Computed values

formula & symmetry & case & method & calculated energy band gap [eV] \\
\hline
YSeO3F & P21/m & +1.5% [100] uniaxial strain & GW (G0W0@r²SCAN) & 6.62 \\